- monoclinic K2Na2Bi2Si2O7(CO3)2 (C2, #5), (001) surface, against: Si: HSE06, as a correction to r2SCAN+rVV10 ionization potential from the HSE06 hybrid functional 5.35 eV, depth of the HSE06 conduction band minimum below the vacuum level 0.52 eV
- NaCa4AlSn3Te4O24 (P312): r2SCAN+rVV10 modulus of elasticity in shear 57 GPa, Young's modulus of elasticity 147 GPa